Simulation summary

LDA run on RuPdNi2Ge4 (Pm), +0.5% biaxial strain in the (001) plane finished: density of states within about 0.2 eV of the Fermi energy = 0.372 states/eV per atom
LDA run on B2 AlRh (Pm-3m) (remark: doubtful) finished: density of states within about 0.2 eV of the Fermi energy = 0.282 states/eV per atom
GGA-PBE run on NbS6Sr2Ti (P4/mmm) (remark: doubtful) finished: density of states within about 0.2 eV of the Fermi energy = 0.229 states/eV per atom
r2SCAN+D4 run on NaSb (P63/mmc), started as NiAs type finished: density of states within about 0.2 eV of the Fermi energy = 0.480 states/eV per atom
WC run on HfN3NbTa (Amm2) finished: density of states within about 0.2 eV of the Fermi energy = 0.422 states/eV per atom
GGA-PBEsol run on Ru4CuAl5 (P-6m2) finished: density of states within about 0.2 eV of the Fermi energy = 0.491 states/eV per atom
GGA-PBE run on Pt6GeAl (P4/mmm), at 1.5 GPa finished: density of states within about 0.2 eV of the Fermi energy = 0.465 states/eV per atom
GGA-PBE run on SnTe4V (P2/m) (remark: not the ground state; doubtful: the run may have ended in a false, metastable or unconverged electronic or spin state) finished: density of states within about 0.2 eV of the Fermi energy = 0.658 states/eV per atom, largest on-site spin moment = 0.000 Bohr magnetons
GGA-PBEsol run on C4GeSi4Sn (Imm2), +1.5% biaxial strain in the (001) plane (remark: doubtful: the k-mesh, or the interpolation on it, may be too coarse) finished: density of states within about 0.2 eV of the Fermi energy = 0.137 states/eV per atom
r²SCAN run on t-platinum dibismuthide finished: density of states within about 0.2 eV of the Fermi energy = 0.378 states/eV per atom
TPSS run on rock-salt silver fluoride, -1.2% uniaxial strain along [001] (remark: doubtful) finished: density of states within about 0.2 eV of the Fermi energy = 0.188 states/eV per atom
SCAN run on ClP2S4Sc (P4/mmm) finished: density of states within about 0.2 eV of the Fermi energy = 0.263 states/eV per atom
PBEsol+SOC run on B2 IrLu, +0.5% biaxial strain in the (001) plane (remark: doubtful) finished: density of states within about 0.2 eV of the Fermi energy = 0.199 states/eV per atom, mean Fermi velocity ⟨vF⟩ = 2.248 10⁵ m/s
r²SCAN run on WMo2 (P-3m1) finished: density of states within about 0.2 eV of the Fermi energy = 0.492 states/eV per atom
LDA (VWN) run on rock-salt hafnium nitride finished: density of states within about 0.2 eV of the Fermi energy = 0.302 states/eV per atom, mean Fermi velocity ⟨vF⟩ = 10.99 10⁵ m/s
revPBE run on BiFeS3 (R3m), at 8 GPa finished: density of states within about 0.2 eV of the Fermi energy = 0.628 states/eV per atom, spin polarization P close to the Fermi level = -26.73 %, largest on-site spin moment = 1.401 Bohr magnetons